DFT (r2SCAN) gives O3SnSr (11-20) in R-3c (8.6 Å film) a calculated band gap of 1.9 eV. As measured, O3SnSr (Pnma) has an optical gap of 3.88 eV (298 K, direct allowed transition, undoped, UV-visible absorption).
optPBE-vdW gives C3NbTa2W (11-20) in R3m (6.2 Å film) a calculated band gap of 0.0 eV.